First-principles data

Crystal	System	Functional	Remark	Result
rearranged form of amorphous Si3N4 with NH2 and NH	recoil ejection of Si(NH2) from the surface, kick along the outward normal to the group Si(NH2) as a whole, which has 3 Si-N bonds to the surface and whose Si lies 2.25 Å below the highest atom, 1.16 nm² cell at 0 K	HSE06 on r²SCAN geometries	not checked against measurements; a learned potential made the glass	unrelaxed binding energy of Si(NH2) (cost of removal as a neutral unit, all atoms fixed) 12.44 eV
clean Si0.25Ge0.75(001)-2×1	band of the antisymmetric deformation of SiH3 bonded to Si (mixed with the scissor of SiH2 bonded to two Si; 3 modes per cell) at the reacting site after the step Si2H6(g) → Si2H5* + H* (at the two atoms of one dimer (bare Si and bare Si)), 2.5 nm² cell	GGA-PBEsol	not checked against measurements; the product may have lower forms; rough, from few k-points	IIR per cell (in-plane, x + y) 200 km/mol
the reaction SiIOC(CH3)(CHC(CH3)(O))* → acac* + SiI* on Si-terminated MnP-type RhSi(011) (axes b < a < c)	acac: acetylacetonate	RPBE//rev-vdW-DF2	-	energy barrier for the surface reaction from the adsorbed initial state 1.06 eV
fluorinated α-Al2O3(0001), with 15.3 bridging F per nm², after adsorbing 1.5 HF per nm²	reaction HF(g) → HF(surface, split or whole), 1.37 nm² cell	HSE06//r²SCAN+rVV10	not checked against measurements; a rebuilt layer, which a real surface needn't reach	mean reaction energy between zero coverage and this coverage -0.39 eV; mean ΔE_rxn from 0.7 nm⁻² up to this coverage -0.73 eV
anosovite-type tantalum(V) nitride	Ru at the Ta position (Ru_Ta), on the 8f site with 6 N neighbours at a mean 2.09 Å	r2SCAN meta-GGA	-	minimum Ru–N interatomic distance in charge state -3 2.01 Å; Ru off-site displacement, q = -3 0.12 Å
amorphous InGaZnO4 quenched at 270 K/ps	Zn atom (bonded to 4 O; to 5 O without the defect; 2.31 Å from the defect) at an O vacancy holding one H (charge +1; as H on metal; the missing O was bonded to 1 In and 3 Zn; nearest metals Zn at 1.9 Å, Zn at 1.9 Å, Zn at 2.3 Å, In at 2.4 Å and Ga at 3.6 Å)	r2SCAN meta-GGA	such values missed their lab check; a learned potential made the glass	⁶⁷Zn C_Q 32.0 MHz; asymmetry parameter η of the electric field gradient tensor 0.68
baddeleyite-type TiO2 with 3 Zr for Ti in 8 formula units	one quasi-random cell, stress-free, space group P1	r²SCAN+rVV10	not checked against measurements; the baddeleyite-type cell's phonons weren't tested	average distance from Zr to its bonded neighbors 2.114 Å; Zr effective coordination number 6.6; average distance from Ti to its bonded neighbors 1.979 Å; Ti effective coordination number 5.8
K_i in a-SiCN:H ([H] = 21 at.%)	Fermi level at mid-gap	DD-PBE0 on r²SCAN geometries	not checked against measurements; the glass is a bond-switching model; the guest binds to a flaw of the glass in some cells	charge state with the lowest formation energy 1 e
bare Cu(111) slab	C atom (bonded to H and 2 C; one of 4 alike) of intact adsorbed benzotriazole, coverage 1.14 per nm²	r²SCAN ΔSCF on r²SCAN+rVV10 geometries	not checked against measurements	core-level C 1s binding-energy shift (relative to C bonded to H and 2 C in gaseous benzotriazole, 1.38 and 1.40 Å from its heavy neighbours, after adding the adsorbate-free surface's work function) -1.20 eV; initial-state part of the C 1s shift (relative to C bonded to H and 2 C in gaseous benzotriazole, 1.38 and 1.40 Å from its heavy neighbours, after adding the adsorbate-free surface's work function) 1.54 eV; final-state (screening) part of the C 1s shift (relative to C bonded to H and 2 C in gaseous benzotriazole, 1.38 and 1.40 Å from its heavy neighbours, after adding the adsorbate-free surface's work function) -2.74 eV
layered hexagonal Al0.83Sc0.17N alloyed with In (16.7% of the cation sublattice), flat layers imposed	stress-free, one quasi-random Al32Sc8In8N48 cell	r²SCAN+rVV10	not checked against measurements	total energy relative to the wurtzite structure 216.9 meV per formula unit
In-Ga-Zn oxide (amorphous, 1:1:2 metal atomic ratio)	O atom (neighbours Ga at 1.89 Å (which has 4 O), Zn at 1.98 Å (4 O), In at 2.03 Å (4 O)), defect-free, quenched sample 4, 1 eV broadening, energy scale calibrated to ZnO's measured peak	LAK with a full core hole on r²SCAN geometries	not checked against measurements; a learned potential made the glass	maximum cross-section σ_max of the 1st of 2 O K-edge absorption peaks 1.15 Mb; O K-edge XAS intensity at the top of peak 2 of 2 (as a cross section) 0.46 Mb
Mo(HN(CH3)2)(N(CH3)2)3(NH) adsorbed on Mo/N-terminated β-Mo2N(001)	-	rev-vdW-DF2	-	sum of net atomic Bader charges over the adsorbate -1.06 e; adsorbate-induced work function change, one adsorbate per 1.62 nm² -1.41 eV; highest-frequency harmonic mode of the adsorbate 3345 cm⁻¹